Computed values

[DFT (r2SCAN)] Zr4N5 [C2/m], interstitial Be: binding energy of one added Be atom = -0.28 eV, volume that one added Be atom takes up = 0.3 Å³, change of the cell's net moment with one Be atom added = 0.00 μB
[r2SCAN+rVV10] Sc₆IrO₁₂ [R-3], (0001) slab: semilocal electron affinity = 5.65 eV, semilocal ionisation energy = 6.50 eV